First-principles data

| crystal | system | functional | Bader charge on the reacting In atom in the transition state [e] | Bader charge on the reacting P atom in the transition state [e] | Bader charge on the reacting H atom in the transition state [e] | Bader charge on the reacting C atom in the transition state [e] |
|---|---|---|---|---|---|---|
| otherwise clean InP(111)A (2×2) | reaction CH3* + H* → CH4(g) (recombinative desorption) at two bonded surface atoms (In-CH3 and P-H), 1.80 nm² cell | r²SCAN+rVV10 | 0.99 | -0.72 | 0.08 | -0.39 |